First-principles data

Task: estimate the r²SCAN result for 2H-SiC (space group P63mc) (started as wurtzite).
Answer: energy relative to the P63mc (form 1) phase 4.08 meV per atom